Formula, Space group, System, Functional, Result
YAlC, "Cmcm, No. 63", "Zn(Al) defect, 1 in 12", PBEsol, density of states within about 0.4 eV of the Fermi energy 0.144 states/eV per atom
VIr3, "Pm-3m, No. 221", "Mn(Ir) defect, 1 in 24", r2SCAN, density of states within about 0.4 eV of the Fermi energy 0.601 states/eV per atom; spin polarisation of the electronic states near the Fermi level -14.95 %; net spin magnetization integrated over the cell 1.989 Bohr magnetons; maximum spin magnetic moment on a single atom 3.217 Bohr magnetons